| Crystal | Case | Method | Remark | +4/+3 thermodynamic transition level with respect to the VBM of bixbyite In2O3 [eV] |
|---|---|---|---|---|
| O vacancy with 2 added H atoms near the amorphous Al2O3/bixbyite In2O3(001) interface | at a depth of 0.1 Å in amorphous Al2O3 from interface 1 | DFT (r2SCAN) | one site in one model; one charge is only metastable; the passivant doesn't stay bonded at the defect; the defect moves or rebonds away from this site; includes a wider rearrangement of the stack; an unsure charge correction; the same calculation in HSE06 missed its lab check | 2.61 |